Calculated properties

Ru2ZnAl3(110) surface (space group P4/mmm), 8.8 Å thick film by DFT-HSE06 => calculated Eg 0.00 eV
Fe5Si(010) surface (space group Cmmm), 17.7 Å thick film by DFT-HSE06 => net magnetization 2.20 Bohr magnetons per atom
ordered BaSe0.25Te0.75 (space group Pmmm), S_Te (site 2 of 2), 1 of 12 replaced by DFT-PBEsol => ΔE_sub -0.59 eV
ordered PtSe1.25S0.25Te0.5 (space group P1) by rVV10 => formation energy per atom -0.35 eV atom⁻¹
Cd3HgZnS5 (space group R3m) by r²SCAN+D3(BJ)-ATM => formation energy per atom -0.75 eV atom⁻¹
Rh3PtGa2 (space group P2/m) by OFR2 => density of states within about 0.4 eV of the Fermi energy 0.707 states/eV per atom
BaCuAs (space group P-6m2) by PET-MAD-S 1.6 (machine-learned potential) => isotropic shear modulus μ (Hill approximation) 34.07 GPa, Young's modulus (Voigt–Reuss–Hill average) 84.54 GPa, elastic stiffness c11 108.1 GPa, elastic stiffness c12 29.97 GPa, elastic stiffness c13 28.78 GPa, elastic stiffness c33 98.40 GPa
Rh6CrReAs8 (space group Cm) by DFT-PBEsol => formation energy per atom -0.40 eV atom⁻¹
RbNiInCl6 (space group P312), neutral Rb interstitial, 27-atom cell by DFT-r2SCAN => total magnetization of the cell 5 μB, max. atomic spin moment ms 1.434 μB
GaAlNAs(110) surface (space group P2221), 10.7 Å thick film by TM (remark: doubtful: the gap is so narrow that the bands may be crossed or inverted) => calculated Eg 0.13 eV
Y2Pt6Al (space group C2/m), (001) surface, 18.0 Å film by r²SCAN+SOC => work function 4.69 eV
Zr2NbPt9 (space group P4/mmm) by DFT-PBEsol (remark: doubtful: the average over energy may be far from the value at the Fermi level itself, and can even change the other way) => density of states within about 0.4 eV of the Fermi energy 0.678 states/eV per atom
Cu2CdGeSe3S (space group Cm) by MACE-MPA-0 (machine-learned potential) => isotropic shear modulus μ (Hill approximation) 20.65 GPa, Young's modulus (Voigt–Reuss–Hill average) 55.25 GPa, maximum zone-centre vibrational frequency of the computational cell 297.4 cm-1, mixing energy relative to Cu2CdGeSe4 and Cu2CdGeS4 in the I-42m structure 2.099 meV per atom, Poisson's ratio (Hill) 0.338, longitudinal acoustic velocity (polycrystalline average) 4.010 km/s
L10 NiFe, Sn_Ni, doped with 6.25% tin by PBEsol+SOC => density of states within about 0.4 eV of the Fermi energy 0.840 states/eV per atom, total magnetization of the cell 49.12 μB, max. atomic spin moment ms 2.529 μB, largest magnitude of the atomic orbital moment μL 0.056 μB
Ag2CdSnTeS2Se (space group Cm) by DFT (LDA) => reflectance at 589 nm 26.88 %, real refractive index (589 nm) 2.875, extinction coefficient at 589 nm 0.844, real refractive index (193 nm) 1.884, extinction coefficient at 193 nm 2.066
TaPt3S4Se4 (space group P3m1), Te_S (site 4 of 4), 1 of 12 replaced by HSE06+D3(BJ) => ΔE_sub 1.06 eV
Pb8SSe7 (space group Pmmm), neutral S-on-Se antisite (site 3 of 4), 32-atom cell, from the pure elements by DFT-r2SCAN => formation energy 0.05 eV
LiZrMn2Se6 (space group P-3m1), neutral V_Se (next to 3 Mn), supercell of 30 atoms by r²SCAN+rVV10 => average outward movement of the atoms coordinating the defect site 0.140 angstrom, maximum atomic displacement in the host lattice 0.149 angstrom
Ag3NO3Se (space group R3c), Ge_Se, 1 of 4 replaced by r²SCAN+rVV10 => total magnetization of the cell 2 μB, max. atomic spin moment ms 0.496 μB
ordered PbS0.2Se0.6Te0.2 (space group Cm) by DFT (LDA) => calculated direct band gap 0.362 eV
Cu3BiSe4 (space group I-42m), Sn_Bi, 1 of 4 replaced by DFT-r2SCAN => density of states within about 0.4 eV of the Fermi energy 0.533 states/eV per atom
Hg2ZnSeTe2 (space group P3m1), neutral V_Hg (next to 1 Se and 3 Te), supercell of 24 atoms by LAK => calculated energy gap between occupied and unoccupied states 0.000 eV
ordered Hf0.75Zr0.25S1.25Te0.75 (space group Pm), neutral V_Hf (4-fold site), supercell of 24 atoms by r²SCAN+rVV10 => calculated energy gap between occupied and unoccupied states 0.046 eV
NbPt3Al2(101) surface (space group P4/mmm), 10.9 Å thick film by HSEsol+SOC => density of states within about 0.2 eV of the Fermi energy 0.346 states/eV per atom